First-principles data

Task: estimate the r2SCAN result for Ca3Ga2P4 [Pnnm] (at 600 K).
Answer: lattice thermal conductivity 1.8 W/(m·K), lattice thermal conductivity without isotope scattering 1.8 W/(m·K), lattice thermal conductivity at a grain size of 100 nm 1.5 W/(m·K), lattice thermal diffusivity 1.0 mm²/s, isochoric heat capacity Cv 1.83 MJ/(m³ K) and heat-capacity-weighted relative anharmonic linewidth (% of phonon frequency) 3.6

Q: What does r2SCAN+U give for BaFe2F7 [P-1, triclinic]?
A: The calculated E_gap is 0.55 eV.

Q: What does r2SCAN give for SrAg2V4O12 [P4/nbm, tetragonal]?
A: The specific heat capacity at constant volume cV (T = 298 K) is 0.511 J/g·K.

Task: estimate the r2SCAN+rVV10 result for alpha-GeTe [R3m] (remark: without LO-TO splitting).
Answer: highest-frequency Γ mode without LO–TO splitting 151 cm-1
Measurements on it find a highest zone-centre phonon of 122 cm⁻¹ (rhombohedral, A1 mode, Raman).

Q: What does r2SCAN+U give for CaCrTi(PO4)3 [R3c, rhombohedral] (at 300 K)?
A: The upper cut-off frequency enclosing 50% of the integrated spectral thermal conductivity κ(ω) is 86 cm-1 and the upper cut-off frequency enclosing 90% of the integrated spectral thermal conductivity κ(ω) is 287 cm-1.

Task: estimate the r2SCAN + SOC result for Cu2CdSnTe2S2 [Fmm2, orthorhombic] (remark: The undoped crystal's own electrons and holes change the coefficient by 10 μV/K or more up to 10¹⁹ per cm³ at 300 K, up to 10²⁰ at 600 K and up to 10²⁰ at 900 K, and the second set's often at heavier doping and lower temperature too. Those values, of which some even have their sign reversed, hang on the gap, and on giving electrons and holes the same relaxation time. r2SCAN usually makes a gap too narrow. HSE06 gives these bands a gap of 0.53 eV).
Answer: intrinsic electrical conductivity in the c direction divided by the relaxation time at room temperature 0.28 ×10¹⁸ per Ω m s, intrinsic electrical conductivity in the c direction divided by the relaxation time at 600 K 1.4 ×10¹⁸ per Ω m s and intrinsic electrical conductivity in the c direction divided by the relaxation time at 900 K 3.3 ×10¹⁸ per Ω m s

Q: What does PBEsol + SOC give for Ag3SnTe4 [I-42m, tetragonal]?
A: The SC transition temperature (mu star = 0.10) is 0.11 K and the SC transition temperature (mu star = 0.16) is 0.00 K.

Task: estimate the r2SCAN result for In2(TeO3)3 [Pnma].
Answer: frequency of the strongest IR mode 473 cm-1, band strength A of the most intense IR absorption 1544 km/mol, total infrared intensity 11469 km/mol and ωLO,max 736 cm-1